Relaxed structures from a DFT study of interstitial W in Al7BN8 (Cm)

They can include metastable forms and reference structures, such as a clean host or a free molecule. Learned potentials proposed many of the starting structures, and made any amorphous part.

A periodic cell (Al42B6N48W, charge -2, atomic moments summing to 1.5 μB), relaxed in r2SCAN with forces of up to 0.23 eV/Å left:
97
Lattice="9.7657 0 0.0055 4.8829 -9.1373 0.0027 -0.0177 0 -10.5579" pbc="T T T"
Al 7.389 -4.581 -9.787
Al 7.388 -1.512 -9.787
Al 2.507 -4.582 -9.712
N 5.497 -4.563 -9.694
N 10.418 -4.587 -9.737
Al 2.508 -1.51 -9.712
N 5.496 -1.527 -9.694
N 10.419 -1.504 -9.738
N 5.48 -7.659 -9.649
Al 7.364 -7.675 -9.642
N 10.364 -7.57 -9.646
Al 12.248 -7.554 -9.639
N 8.092 -4.878 -8.093
N 8.093 -1.214 -8.094
Al 9.934 -4.644 -7.956
Al 9.935 -1.448 -7.956
Al 4.941 -7.601 -7.877
Al 9.824 -7.628 -7.875
N 2.992 -4.699 -7.858
Al 4.896 -4.609 -7.926
Al 4.895 -1.481 -7.926
N 2.991 -1.392 -7.857
N 7.918 -7.821 -7.802
N 12.8 -7.409 -7.798
N 5.403 -3.044 -7.123
W 7.542 -3.045 -7.145
N 10.385 -3.046 -7.091
N 5.732 -9.108 -7.033
B 7.349 -9.135 -7.033
Al 12.279 -9.061 -6.997
Al 7.396 -6.169 -7
N 5.549 -6.087 -7.03
N 10.615 -6.119 -7.03
B 12.232 -6.096 -7.029
Al 2.521 -3.047 -7.015
N 5.549 -0.004 -7.03
N 12.775 -6.067 -5.436
N 3.011 -0.026 -5.44
Al 5.019 -9.134 -5.291
Al 9.774 -9.133 -5.306
N 12.913 -9.056 -5.256
N 8.03 -6.172 -5.259
Al 4.891 -6.096 -5.308
Al 9.901 -6.094 -5.288
N 3.154 -3.046 -5.281
Al 5.116 -3.046 -5.293
B 7.76 -3.046 -5.27
Al 9.812 -3.045 -5.271
Al 7.391 -7.656 -4.382
N 5.517 -7.593 -4.39
N 10.399 -7.635 -4.387
Al 12.273 -7.573 -4.379
N 10.442 -4.579 -4.406
Al 2.537 -4.532 -4.394
Al 2.537 -1.56 -4.394
N 10.441 -1.512 -4.406
N 5.469 -4.633 -4.343
N 5.468 -1.458 -4.344
Al 7.347 -4.782 -4.222
Al 7.347 -1.31 -4.222
N 8.155 -3.047 -3.87
Al 9.776 -4.579 -2.654
Al 9.776 -1.513 -2.653
Al 4.949 -7.631 -2.613
N 7.93 -7.597 -2.559
Al 9.833 -7.598 -2.611
N 12.811 -7.634 -2.556
Al 4.963 -4.577 -2.573
Al 4.963 -1.515 -2.573
N 3.052 -4.42 -2.537
N 3.05 -1.674 -2.537
N 7.889 -4.961 -2.416
N 7.889 -1.132 -2.416
Al 7.458 -3.046 -1.95
N 10.426 -6.08 -1.759
B 2.467 -3.047 -1.786
N 5.593 -3.045 -1.776
N 10.586 -3.046 -1.81
N 0.66 -0.011 -1.764
N 10.567 -9.086 -1.739
B 12.24 -9.043 -1.693
B 7.356 -6.187 -1.695
N 5.685 -6.142 -1.741
Al 12.26 -6.049 -1.725
Al 2.494 -0.045 -1.731
N 12.746 -9.04 -0.155
N 7.864 -6.19 -0.158
N 3.031 -3.047 -0.171
Al 4.938 -3.046 -0.053
N 8.038 -3.046 -0.118
Al 9.908 -3.046 -0.062
Al 9.895 -9.109 -0.006
Al 5.012 -6.12 -0.008
Al 9.759 -6.093 -0.048
N 12.909 -6.084 0.001
N 3.143 -0.008 -0.005
Al 9.759 0.001 -0.047

A periodic cell (Al42B6N48W, charge +3, atomic moments summing to 0.8 μB), relaxed in r2SCAN with forces of up to 0.28 eV/Å left:
97
Lattice="9.7657 0 0.0055 4.8829 -9.1373 0.0027 -0.0177 0 -10.5579" pbc="T T T"
Al 4.985 -6.063 -10.49
Al 9.781 -6.11 -10.54
N 12.88 -6.114 -10.524
Al 9.87 -3.09 -10.489
Al 4.899 -3.041 -10.542
N 7.999 -3.04 -10.527
Al 0.246 -0.008 -10.358
N 2.958 -0.008 -10.439
Al 4.8 -0.007 -10.355
N 8.086 -0.008 -10.407
N 5.524 -7.565 -9.576
Al 7.371 -7.583 -9.579
N 10.387 -7.627 -9.633
Al 2.501 -4.611 -9.625
N 10.391 -4.628 -9.625
N 5.507 -4.523 -9.627
Al 7.384 -4.541 -9.622
Al 2.489 -1.571 -9.582
Al 7.392 -1.591 -9.553
N 10.408 -1.588 -9.574
N 5.505 -1.523 -9.636
Al 12.274 -7.563 -9.55
Al 4.97 -4.577 -7.854
Al 9.854 -4.574 -7.852
N 7.948 -7.738 -7.778
Al 4.968 -7.585 -7.811
Al 9.858 -7.627 -7.822
N 3.057 -4.709 -7.806
N 7.941 -4.444 -7.803
Al 9.851 -1.567 -7.809
Al 4.977 -1.525 -7.825
N 3.067 -1.415 -7.781
N 12.82 -7.481 -7.743
N 7.937 -1.673 -7.747
N 5.567 -6.072 -6.98
Al 7.404 -6.075 -6.985
N 10.611 -6.096 -7.012
B 12.238 -6.079 -6.992
Al 2.521 -3.078 -6.986
N 5.729 -3.054 -7.014
B 7.356 -3.075 -6.993
N 10.451 -3.079 -6.978
N 0.837 -0.006 -7.027
B 2.478 -0.009 -7.023
N 5.568 -0.006 -6.978
Al 7.402 -0.009 -6.964
N 12.747 -6.06 -5.414
N 7.865 -3.093 -5.415
N 3.021 -0.01 -5.432
Al 4.877 -6.073 -5.292
N 8.061 -6.087 -5.264
Al 9.927 -6.071 -5.274
N 3.179 -3.065 -5.266
Al 5.046 -3.08 -5.276
Al 9.76 -3.079 -5.29
Al 0.123 -0.007 -5.282
Al 4.909 -0.008 -5.274
N 8.011 -0.007 -5.209
Al 7.376 -7.596 -4.509
Al 2.493 -1.559 -4.506
N 5.528 -7.591 -4.434
Al 12.264 -7.589 -4.444
Al 7.387 -4.629 -4.363
Al 2.505 -4.524 -4.366
Al 7.386 -1.563 -4.439
N 10.411 -1.56 -4.433
N 10.377 -7.632 -4.32
N 5.508 -4.611 -4.329
N 10.391 -4.541 -4.327
N 5.498 -1.518 -4.322
Al 9.558 -7.42 -2.688
N 13.052 -7.446 -2.672
Al 4.681 -1.73 -2.689
N 8.183 -1.702 -2.668
Al 5.441 -7.488 -2.629
N 7.692 -7.465 -2.569
Al 9.843 -4.603 -2.564
Al 4.961 -4.548 -2.566
N 2.814 -1.693 -2.569
Al 10.297 -1.666 -2.628
N 7.937 -4.742 -2.499
N 3.055 -4.411 -2.502
B 11.039 -9.136 -1.913
W 13.075 -9.134 -1.821
N 4.854 -0.005 -1.766
N 10.43 -6.152 -1.728
N 5.74 -5.984 -1.652
B 7.325 -5.994 -1.657
Al 12.277 -6.007 -1.682
B 2.444 -3.154 -1.664
N 10.624 -3.167 -1.653
Al 7.397 -3.14 -1.686
N 5.55 -2.998 -1.73
N 0.622 -0.008 -1.685
Al 2.608 -0.012 -1.673
N 7.905 -6.088 -0.119
N 3.023 -3.065 -0.123

A periodic cell (Al105B15N120W, charge +3, atomic moments summing to 0.8 μB), relaxed in r2SCAN with forces of up to 0.10 eV/Å left:
241
Lattice="9.7746 -9.1373 5.2844 -9.7746 -9.1373 -5.2844 4.8652 -9.1373 -10.5552" pbc="T T T"
Al 0.052 -19.737 -13.129
N -1.866 -19.551 -13.08
N -1.875 -16.858 -13.076
Al -4.842 -16.738 -13.126
Al 0.045 -16.75 -13.125
Al 0.05 -13.713 -13.125
N 0.644 -18.25 -12.255
B -2.445 -18.226 -12.3
N -4.254 -15.23 -12.267
N 0.806 -15.231 -12.279
N 0.841 -21.239 -12.248
Al -2.42 -15.241 -12.25
N 2.974 -21.301 -10.657
N -1.929 -18.274 -10.67
N 2.963 -15.229 -10.653
N -1.92 -12.183 -10.676
Al -4.907 -15.23 -10.552
N 3.086 -24.367 -10.521
Al 0.12 -21.303 -10.508
Al 4.868 -21.32 -10.542
Al -0.037 -18.268 -10.547
N 3.119 -18.267 -10.515
N -1.778 -15.228 -10.531
Al 0.089 -15.227 -10.531
Al 4.854 -15.231 -10.548
Al -0.025 -12.195 -10.547
N 3.112 -12.191 -10.512
Al 4.861 -9.142 -10.541
Al 2.422 -16.78 -9.667
N 5.463 -25.915 -9.624
Al 2.499 -22.858 -9.62
N 5.467 -22.821 -9.624
N 0.59 -19.759 -9.616
Al 2.469 -19.753 -9.627
N 5.493 -19.815 -9.623
N 0.566 -16.773 -9.631
N -4.288 -16.726 -9.639
Al -2.411 -16.718 -9.639
N 5.491 -16.736 -9.624
N -4.286 -13.728 -9.641
Al -2.409 -13.744 -9.638
N 0.579 -13.686 -9.626
Al 2.444 -13.68 -9.646
N 5.503 -13.73 -9.612
N 0.574 -10.687 -9.627
Al 2.466 -10.701 -9.629
N 5.486 -10.643 -9.622
N 8.151 -13.28 -8.094
Al 4.758 -16.885 -7.952
Al 4.929 -19.819 -7.861
N 8.042 -17.077 -7.934
Al 0.041 -16.743 -7.85
Al -4.817 -13.692 -7.866
Al 4.846 -13.629 -7.884
Al -4.827 -10.662 -7.862
Al 4.925 -10.656 -7.852
N 3.024 -22.966 -7.783
Al 4.933 -22.864 -7.844
N 7.9 -22.755 -7.787
N 7.944 -20.101 -7.836
Al 0.049 -19.811 -7.838
N 3.028 -19.662 -7.782
N 2.936 -16.893 -7.804
N -1.869 -16.627 -7.797
N -1.866 -13.833 -7.798
Al 0.042 -13.72 -7.85
N 2.985 -13.581 -7.796
N -6.744 -10.767 -7.824
N 3.018 -10.795 -7.789
Al 0.062 -10.651 -7.838
N -1.851 -10.526 -7.797
N 3.021 -7.493 -7.779
B 7.8 -14.389 -7.497
B 7.343 -21.41 -7.031
N 0.652 -21.311 -6.972
Al 2.488 -21.323 -6.963
N 5.693 -21.326 -7.012
N 10.425 -21.349 -6.97
Al 7.391 -18.62 -6.994
N 0.793 -18.281 -6.998
B 2.393 -18.286 -6.987
N 10.596 -18.322 -6.985
N 5.566 -18.243 -6.988
N 5.389 -15.283 -6.962
N -4.074 -15.231 -7.028
B -2.442 -15.238 -7.011
N 0.627 -15.232 -6.99
Al 2.449 -15.226 -6.975
N 10.314 -15.22 -6.984
N -4.228 -12.17 -7.017
Al -2.392 -12.182 -6.989
N 0.802 -12.187 -7.006
B 2.412 -12.178 -6.988
N 5.54 -12.194 -6.987
B -7.312 -12.143 -7.027
N 0.659 -9.156 -6.962
N -4.072 -9.133 -7.002
Al 2.496 -9.144 -6.96
N 5.683 -9.133 -7.01
Al 7.353 -11.943 -6.936
B -2.423 -9.138 -6.908
W 7.075 -16.041 -6.579
N -6.778 -12.12 -5.485
N 2.959 -18.263 -5.396
N 12.738 -18.291 -5.377
N -1.907 -15.242 -5.415
N 2.956 -12.196 -5.393
N -1.92 -9.153 -5.352
N 2.968 -6.09 -5.39
Al 5.005 -21.325 -5.25
Al 4.842 -18.282 -5.258
N 7.976 -18.209 -5.28
Al -0.022 -15.237 -5.276
Al -4.872 -12.163 -5.305
N -1.755 -12.162 -5.265
Al 0.111 -12.17 -5.253
Al 4.851 -12.178 -5.26
N -6.644 -9.116 -5.266
N 3.132 -21.313 -5.245
Al 0.095 -18.289 -5.247
Al 9.916 -18.275 -5.238
N 3.015 -15.232 -5.218
Al 9.846 -15.227 -5.172
N 8.006 -12.203 -5.249
Al -4.769 -9.13 -5.244
Al -0.013 -9.141 -5.25
N 3.133 -9.144 -5.242
Al 5.008 -9.135 -5.247
N -1.755 -6.087 -5.212
Al 0.123 -6.089 -5.229
Al 4.815 -15.197 -5.087
N 7.947 -15.31 -4.964
Al 2.471 -19.831 -4.366
N 5.498 -19.756 -4.362
Al -2.37 -16.787 -4.385
N 5.513 -16.762 -4.358
N -4.212 -13.671 -4.423
Al -2.338 -13.681 -4.42
N 5.494 -10.695 -4.355
Al -7.276 -10.595 -4.383
Al 2.481 -10.629 -4.361
Al 2.491 -7.65 -4.362
Al -7.293 -7.636 -4.367
Al 2.491 -4.535 -4.358
N 0.598 -19.823 -4.345
Al 7.371 -19.795 -4.337
N 10.395 -16.755 -4.311
N 0.557 -16.739 -4.34
Al 2.417 -16.742 -4.338
Al 12.28 -16.738 -4.33
N 0.549 -13.727 -4.342
Al 2.417 -13.718 -4.336
N 5.479 -13.677 -4.33
N 10.392 -13.702 -4.322
N -4.287 -10.686 -4.345
Al -2.4 -10.7 -4.34
Al 7.373 -10.678 -4.333
N 0.606 -10.639 -4.344
N -4.28 -7.587 -4.346
Al -2.398 -7.58 -4.335
N 0.609 -7.641 -4.344
N 0.612 -4.54 -4.341
Al 7.358 -13.628 -4.248
Al 7.382 -16.902 -4.07
Al 0.037 -16.766 -2.558
Al 0.025 -13.7 -2.562
Al -4.491 -13.604 -2.632
Al 0.074 -10.675 -2.572
Al 4.948 -10.655 -2.575
Al 0.076 -7.601 -2.569
Al 4.956 -7.631 -2.582
Al 0.078 -4.581 -2.567
N -1.889 -16.88 -2.512
Al 9.88 -16.771 -2.514
Al 4.923 -16.743 -2.53
N 3.024 -16.629 -2.525
N 3.018 -13.841 -2.517
Al 4.931 -13.704 -2.536
Al 9.847 -13.686 -2.536
N -1.917 -13.596 -2.522
N 7.922 -13.559 -2.452
N -1.843 -10.782 -2.495
N 7.915 -10.792 -2.502
N 3.029 -10.551 -2.525
N 3.039 -7.749 -2.516
N -1.841 -7.483 -2.499
N -1.839 -4.701 -2.499
N 3.041 -4.443 -2.514
N 7.954 -16.917 -2.352
N 0.643 -18.273 -1.705
Al 2.483 -18.271 -1.702
Al -2.401 -15.247 -1.687
N 0.793 -15.229 -1.727
B 2.43 -15.22 -1.705
N 5.54 -15.228 -1.705
N 10.587 -15.222 -1.707
B 12.221 -15.226 -1.685
N 0.639 -12.194 -1.708
Al 2.482 -12.194 -1.707
N 5.7 -12.182 -1.717
B 7.337 -12.183 -1.674
B -2.416 -12.101 -1.672
B 2.46 -9.163 -1.735
Al -2.383 -9.123 -1.689
N 0.822 -9.143 -1.736
N 5.539 -9.144 -1.722
Al 7.375 -9.14 -1.697
B -2.431 -6.091 -1.716
N 0.672 -6.092 -1.692
Al 2.514 -6.103 -1.716
Al -2.378 -3.063 -1.687
N 0.818 -3.04 -1.728
Al 7.383 -15.212 -1.636
N 2.989 -9.175 -0.162
N 2.97 -15.232 -0.126
N 7.857 -12.184 -0.09
Al 0.114 -15.231 0.033
Al 4.873 -15.23 0.02
N 3.133 -12.214 0.009
Al 5.01 -12.193 0.034
Al 9.758 -12.186 0.026
Al 0.125 -9.15 0.004
Al 4.893 -9.151 -0.011
N 8.006 -9.152 0.029
Al 5.046 -6.092 0.012
Al 0.113 -3.033 0.021
N 3.148 -6.093 0.055
Al 2.484 -4.509 0.705
Al 2.504 -7.652 0.829
Al 2.486 -13.691 0.915
N 5.493 -13.736 0.938
Al 7.377 -13.736 0.95
Al 2.508 -10.729 0.877
N 5.494 -10.639 0.927
Al 7.378 -10.633 0.928
N 5.523 -7.644 0.897
Al 4.999 -10.723 2.698
Al 9.838 -10.649 2.714
Al 5.091 -7.688 2.671
N 7.921 -10.541 2.781
B 7.353 -9.189 3.59

A periodic cell (Al105B15N120W, charge +3, atomic moments summing to 0.8 μB), relaxed in r2SCAN with forces of up to 0.17 eV/Å left:
241
Lattice="9.7746 -9.1373 5.2844 -9.7746 -9.1373 -5.2844 4.8652 -9.1373 -10.5552" pbc="T T T"
Al 0.057 -22.848 -13.134
Al 0.052 -19.778 -13.133
N -1.868 -19.656 -13.077
N -1.868 -16.892 -13.076
Al -4.846 -16.756 -13.143
Al 0.052 -16.771 -13.134
Al 0.058 -13.702 -13.137
N 0.801 -21.318 -12.296
B -2.461 -18.273 -12.299
N -4.246 -15.26 -12.269
Al -2.408 -15.259 -12.261
N 0.802 -15.231 -12.299
N 0.644 -18.274 -12.246
N 2.973 -21.35 -10.717
N -1.934 -18.273 -10.655
N 2.974 -15.194 -10.722
N -1.896 -12.224 -10.68
Al 0.107 -21.33 -10.556
Al -4.932 -15.236 -10.562
Al 0.103 -15.213 -10.561
Al -0.004 -12.196 -10.556
N 3.104 -24.378 -10.541
Al -0.04 -18.274 -10.544
N 3.133 -18.275 -10.506
N -1.77 -15.245 -10.534
N 3.107 -12.17 -10.541
Al 2.48 -16.718 -9.761
Al 2.483 -22.891 -9.655
Al 2.488 -19.828 -9.736
N 5.556 -19.833 -9.709
N -4.342 -16.733 -9.653
Al -2.491 -16.719 -9.685
N 5.554 -16.718 -9.708
Al 2.481 -13.656 -9.658
N 5.467 -25.919 -9.634
N 5.468 -22.822 -9.627
N 0.609 -19.78 -9.611
N 0.606 -16.763 -9.616
N -4.293 -13.756 -9.625
Al -2.413 -13.762 -9.632
N 0.603 -13.691 -9.632
N 5.468 -13.728 -9.626
N 0.576 -10.689 -9.633
Al 2.465 -10.687 -9.644
N 5.467 -10.63 -9.633
Al -0.18 -20.008 -7.964
N 3.29 -19.972 -7.954
N 3.256 -16.561 -7.966
Al -0.183 -16.532 -7.968
Al 4.932 -22.915 -7.858
Al 5.31 -19.962 -7.926
Al 5.448 -16.613 -7.913
Al -4.845 -13.689 -7.851
Al 0.05 -13.677 -7.859
Al 4.928 -13.632 -7.859
Al 4.929 -10.654 -7.857
N 3.022 -23.029 -7.802
N 7.914 -22.741 -7.778
N 7.841 -19.912 -7.826
Al 9.781 -19.814 -7.848
N 7.801 -16.674 -7.833
Al 9.762 -16.745 -7.846
N -2.009 -16.557 -7.826
N -1.864 -13.824 -7.8
N 7.911 -13.81 -7.771
N 3.02 -13.512 -7.804
N -6.739 -10.798 -7.77
N 3.011 -10.772 -7.801
Al -4.814 -10.687 -7.819
Al 0.059 -10.643 -7.844
N -1.847 -10.54 -7.78
N 3.012 -7.499 -7.801
B 1.278 -18.262 -7.182
W 3.297 -18.233 -7.114
Al 2.495 -21.44 -6.975
N 5.748 -21.436 -6.958
N 0.652 -21.307 -7.007
N 10.396 -21.317 -6.994
N -0.009 -18.271 -7.049
N 5.481 -18.29 -6.967
Al 7.425 -18.304 -6.964
N 10.529 -18.276 -7.012
N -4.117 -15.215 -7.011
B -2.521 -15.223 -7.017
N 0.646 -15.233 -7.007
N 10.385 -15.241 -6.996
Al 2.485 -15.086 -6.967
B -7.33 -12.186 -6.987
N -4.239 -12.196 -6.973
Al -2.4 -12.184 -6.969
N 0.804 -12.173 -7.012
N 5.528 -12.152 -6.984
B 2.435 -12.148 -7.005
Al 7.366 -12.147 -6.973
N -4.077 -9.137 -7.013
B -2.437 -9.137 -6.979
N 0.639 -9.136 -6.991
Al 2.471 -9.135 -6.983
N 5.687 -9.136 -7.013
B 7.343 -21.471 -6.929
N 5.741 -15.105 -6.949
B 7.334 -15.052 -6.908
N 12.711 -18.274 -5.401
N -1.944 -15.242 -5.393
N 7.876 -15.185 -5.394
N -6.81 -12.182 -5.39
N 2.952 -12.185 -5.402
N -1.922 -9.137 -5.402
N 2.953 -6.089 -5.402
N 3.126 -21.308 -5.257
Al 14.618 -18.275 -5.269
Al -0.046 -15.231 -5.277
N 3.122 -15.239 -5.255
Al 9.771 -15.215 -5.268
Al -4.908 -12.179 -5.263
Al 0.11 -12.182 -5.254
Al 4.842 -12.175 -5.277
N -6.646 -9.137 -5.253
Al -0.022 -9.137 -5.278
N 3.095 -9.137 -5.263
Al 4.957 -9.136 -5.269
Al 0.112 -6.091 -5.254
Al 5.009 -21.353 -5.224
N 7.977 -18.277 -5.232
Al 9.883 -18.276 -5.244
Al 5.003 -15.197 -5.217
N -1.763 -12.188 -5.249
N 8.007 -12.164 -5.246
Al -4.768 -9.137 -5.249
Al -0.112 -18.272 -5.09
N 3.191 -18.273 -5.135
Al 5.105 -18.28 -5.074
N 0.602 -19.797 -4.372
N 0.6 -16.747 -4.371
Al 12.238 -16.724 -4.359
Al -2.411 -13.673 -4.368
N 0.596 -13.747 -4.37
Al 2.473 -13.727 -4.355
N -4.282 -10.682 -4.352
Al -2.4 -10.693 -4.367
N 5.433 -10.677 -4.368
Al 7.284 -10.69 -4.398
Al -7.29 -10.622 -4.366
N 0.594 -10.636 -4.366
Al 2.471 -10.626 -4.372
Al -7.291 -7.651 -4.366
N -4.282 -7.592 -4.353
Al -2.401 -7.582 -4.367
N 0.594 -7.637 -4.365
Al 2.471 -7.647 -4.372
N 0.598 -4.526 -4.371
Al 2.476 -4.544 -4.36
Al 2.484 -19.869 -4.287
N 5.562 -19.843 -4.305
Al 7.435 -19.813 -4.328
Al -2.491 -16.755 -4.332
Al 2.481 -16.68 -4.284
N 5.558 -16.711 -4.309
Al 7.432 -16.741 -4.331
N 10.348 -16.724 -4.349
N -4.29 -13.674 -4.35
N 5.481 -13.655 -4.338
N 10.378 -13.72 -4.347
Al 7.362 -13.645 -4.341
Al 0.045 -16.757 -2.562
Al 9.834 -16.766 -2.559
Al 0.054 -13.703 -2.59
Al 4.93 -13.721 -2.564
Al 9.83 -13.728 -2.571
Al 0.065 -10.675 -2.593
Al 4.931 -10.648 -2.581
Al 0.066 -7.6 -2.592
Al 4.93 -7.626 -2.581
Al 0.057 -4.573 -2.592
N -1.873 -16.879 -2.519
N 7.927 -16.871 -2.498
Al 4.96 -16.725 -2.535
N 3.036 -16.613 -2.484
N 3.021 -13.844 -2.523
N -1.864 -13.591 -2.529
N 7.913 -13.586 -2.513
N 7.767 -10.852 -2.54
N -1.852 -10.788 -2.521
N 3.018 -10.538 -2.533
N 3.018 -7.738 -2.532
N -1.851 -7.489 -2.521
N -1.86 -4.686 -2.533
N 3.021 -4.429 -2.524
N 0.813 -9.138 -1.76
B 2.453 -9.142 -1.757
N 0.643 -18.274 -1.719
Al 2.488 -18.274 -1.684
B 12.211 -15.258 -1.72
Al -2.407 -15.233 -1.707
N 0.807 -15.231 -1.738
B 2.445 -15.226 -1.701
N 5.536 -15.216 -1.69
Al 7.375 -15.228 -1.685
N 10.58 -15.235 -1.728
B -2.426 -12.199 -1.742
N 0.652 -12.194 -1.741
Al 2.489 -12.192 -1.719
N 5.659 -12.195 -1.726
B 7.257 -12.187 -1.732
Al -2.378 -9.139 -1.714
N 5.534 -9.137 -1.731
Al 7.375 -9.136 -1.697
B -2.425 -6.073 -1.747
N 0.653 -6.082 -1.739
Al 2.489 -6.082 -1.722
Al -2.4 -3.044 -1.708
N 0.807 -3.043 -1.739
N 3.006 -9.145 -0.181
N 2.966 -15.231 -0.106
N 7.836 -12.169 -0.11
Al 0.119 -15.237 0.02
Al 4.868 -15.232 0.021
N 8.013 -15.225 0.035
Al 0.011 -12.204 -0.03
N 3.128 -12.216 0.005
Al 4.99 -12.209 0.024
Al 9.733 -12.178 0.006
Al 0.164 -9.139 -0.007
Al 4.894 -9.141 -0.019
Al 0.011 -6.071 -0.028
N 3.128 -6.059 0.004
Al 4.99 -6.065 0.023
Al 0.121 -3.036 0.019
N 7.846 -9.136 0.096
Al 2.571 -10.687 0.835
Al 2.577 -7.599 0.814
Al 2.488 -13.683 0.919
N 5.488 -13.738 0.931
Al 7.366 -13.738 0.914
N 5.425 -10.653 0.931
Al 7.29 -10.659 0.95
N 5.414 -7.625 0.934
Al 2.487 -4.593 0.919
Al 9.821 -10.653 2.721
N 7.903 -10.533 2.764
B 7.323 -9.137 3.567

A periodic cell (Al42B6N48W, charge -3, atomic moments summing to 0.7 μB), relaxed in r2SCAN with forces of up to 0.33 eV/Å left:
97
Lattice="9.7657 0 0.0055 4.8829 -9.1373 0.0027 -0.0177 0 -10.5579" pbc="T T T"
Al 7.378 -4.612 -9.81
Al 7.377 -1.481 -9.81
Al 2.503 -4.58 -9.697
N 5.493 -4.565 -9.705
N 10.415 -4.587 -9.734
Al 2.503 -1.513 -9.697
N 5.492 -1.526 -9.705
N 10.415 -1.504 -9.733
N 5.47 -7.659 -9.65
Al 7.355 -7.677 -9.636
N 10.354 -7.569 -9.647
Al 12.239 -7.552 -9.634
N 8.07 -4.948 -8.151
N 8.068 -1.147 -8.151
Al 9.881 -4.644 -7.952
Al 9.88 -1.446 -7.951
Al 4.929 -7.61 -7.876
Al 9.812 -7.619 -7.874
N 3.016 -4.693 -7.856
Al 4.938 -4.59 -7.912
Al 4.938 -1.5 -7.913
N 3.016 -1.399 -7.857
N 7.909 -7.835 -7.8
N 12.792 -7.395 -7.798
N 5.491 -3.044 -7.128
N 10.397 -3.044 -7.119
N 5.732 -9.119 -7.037
N 10.423 -9.129 -7.025
Al 12.266 -9.06 -7.005
Al 7.382 -6.17 -7.008
N 5.54 -6.099 -7.028
N 10.615 -6.108 -7.035
B 12.234 -6.081 -7.037
Al 2.522 -3.046 -7.021
W 7.808 -3.047 -7.044
B 2.469 -0.012 -7.043
N 12.777 -6.061 -5.436
N 3.012 -0.032 -5.44
Al 9.772 -9.128 -5.306
N 12.908 -9.038 -5.262
N 8.024 -6.191 -5.265
Al 4.889 -6.101 -5.308
Al 9.895 -6.074 -5.297
N 3.176 -3.046 -5.291
Al 5.174 -3.045 -5.313
Al 9.836 -3.045 -5.285
Al 0.129 -0.015 -5.302
B 7.808 -3.047 -5.147
Al 7.381 -7.668 -4.389
N 5.508 -7.605 -4.393
N 10.39 -7.623 -4.391
Al 12.262 -7.561 -4.386
N 10.464 -4.578 -4.402
Al 2.553 -4.526 -4.396
Al 2.552 -1.566 -4.396
N 10.463 -1.512 -4.401
N 5.468 -4.642 -4.341
N 5.468 -1.449 -4.341
Al 7.353 -4.787 -4.235
Al 7.353 -1.305 -4.235
N 8.228 -3.046 -3.75
Al 9.747 -4.556 -2.669
Al 9.747 -1.536 -2.668
Al 4.934 -7.642 -2.619
N 7.915 -7.615 -2.566
Al 9.817 -7.587 -2.617
N 12.796 -7.616 -2.563
Al 4.966 -4.582 -2.575
Al 4.965 -1.509 -2.575
N 3.055 -4.415 -2.531
N 3.052 -1.679 -2.532
N 7.864 -4.99 -2.417
N 7.864 -1.103 -2.416
Al 7.451 -3.046 -1.944
N 10.41 -6.066 -1.765
B 2.464 -3.047 -1.777
N 5.587 -3.045 -1.777
N 10.584 -3.046 -1.799
N 0.644 -0.025 -1.77
N 10.548 -9.07 -1.737
B 12.225 -9.018 -1.699
N 5.667 -6.158 -1.74
B 7.342 -6.212 -1.702
Al 12.245 -6.035 -1.727
Al 2.479 -0.058 -1.732
N 12.739 -9.019 -0.174
N 7.856 -6.212 -0.178
N 3.03 -3.047 -0.164
Al 4.933 -3.046 -0.054
N 8.023 -3.046 -0.106
Al 9.877 -9.106 -0.004
Al 4.994 -6.122 -0.007
Al 9.752 -6.088 -0.048
N 12.894 -6.08 0.001
Al 9.902 -3.046 -0.05
N 3.128 -0.012 -0.004
Al 9.752 -0.004 -0.047
